PET-MAD-S 1.6 (machine-learned potential) run on Zn₂Hg₄S₃Te₃ [P3m1, #156] finished: bulk modulus B = 48 GPa
DFT (PBEsol) run on Ni [Fm3̄m, #225] finished: bulk modulus B = 227 GPa; vs experiment: bulk modulus = 186 GPa (fcc)
EAM (force field) run on Ta₇W [Im3̄m, #229] finished: bulk modulus B = 204 GPa
CHGNet 0.3.0 (machine-learned potential) run on face-centered cubic Ir finished: bulk modulus B = 351 GPa; vs experiment: bulk modulus = 371 GPa (fcc, 298 K, annealed)